Computed values

Calculations on the (010) facet of Cu2ZnSiTe3S [Cm] with DFT-r2SCAN (remark: on (010), next to Cu) yield an Ea(CH4* dissociation, r2SCAN) of 1.75 eV, a r2SCAN activation energy for CH4 dissociation from the gas phase of 1.64 eV and an energy of the CH4 dissociation transition state with the r2SCAN functional of 1.64 eV. With DFT-r2SCAN, we obtain for the (101) facet of Cu2Al2Te3Se [C2] (remark: on (101), C next to Al, H to Te) an Ea(CH4* dissociation, r2SCAN) of 1.43 eV, a r2SCAN activation energy for CH4 dissociation from the gas phase of 1.366 eV, an EFS(CH4 dissociation, adjacent fragments, r²SCAN) of 0.23 eV and an energy of the CH4 dissociation transition state with the r2SCAN functional of 1.37 eV. With DFT-r2SCAN, we obtain for the (11-21) surface of ScMnGe [P-62m] (remark: on the MnGe side of (11−21), C next to Mn, H to Mn and Sc) an Ea(CH4* dissociation, r2SCAN) of 0.95 eV, a r2SCAN activation energy for CH4 dissociation from the gas phase of 0.715 eV and an energy of the CH4 dissociation transition state with the r2SCAN functional of 0.72 eV. Calculations on the (010) facet of Cu2CdGeSe3S [Cm] with DFT-r2SCAN (remark: on (010), next to Cu) yield an Ea(CH4* dissociation, r2SCAN) of 1.72 eV, a r2SCAN activation energy for CH4 dissociation from the gas phase of 1.571 eV and an energy of the CH4 dissociation transition state with the r2SCAN functional of 1.57 eV.